First-principles data

| crystal | symmetry | system | functional | result |
|---|---|---|---|---|
| HfTi3Cu2 | P4mm, no. 99 | (110) surface, 6.3 Å slab | r2SCAN meta-GGA | density of states within about 0.2 eV of the Fermi level 1.404 states/eV per atom |
| ScPt5Zn4 | P4/mmm | (110) surface, 6.1 Å film | r2SCAN meta-GGA | theoretical band gap 0.00 eV |